First-principles data

* amorphous InGaZnO$_4$ quenched at 270 K/ps, O atom (bonded to 3 In and 1 Zn at 1.99 to 2.37 Å), defect-free, melt-quenched sample 3: r²SCAN with semicore states (remark: such values missed their lab check; a learned potential made the glass) quadrupole coupling C_Q of ¹⁷O -2.46 MHz
* a-Ga-Zn-O (cation ratio Ga:Zn = 1:5), O atom (bonded to 2 Ga and 1 Zn; to 2 Ga and 2 Zn without the defect; 3.73 Å from the defect) at interstitial H (charge -1; as a hydroxyl; nearest metals Zn at 2.2 Å, Ga at 2.3 Å, Zn at 2.5 Å, Zn at 2.6 Å and Zn at 2.7 Å): HSE06 on r²SCAN geometries (remark: such values missed their lab check; a learned potential made the glass; metals trap two of the electrons, and in HSE06 such forms are almost never as stable as charge +1; includes a lasting rearrangement of the glass) quadrupole coupling C_Q of ¹⁷O 4.42 MHz